Simulation summary

Formula	Symmetry	Theory	Bulk elastic modulus [GPa]
Ca<sub>2</sub>AlO<sub>4</sub>	#139	r2SCAN	144